- titanium substituted for nickel at the (111) twin boundary in MnP-structured NiSi, solute concentration per unit boundary area: 0.88 nm⁻²: r2SCAN shortest Ti-Si distance 2.51 Å, shortest Ti-Ni distance 2.69 Å, expansion normal to the boundary, relative to the clean one 0.02 Å